LAK run on TiAs (P6₃/mmc, no. 194), O interstitial finished: total magnetic moment of the cell with one extra O atom relative to the pristine cell = 0.00 μB
DFT-r2SCAN run on Zr₂Tl (P6₃/mmc, no. 194), O interstitial finished: total magnetic moment of the cell with one extra O atom relative to the pristine cell = 0.00 μB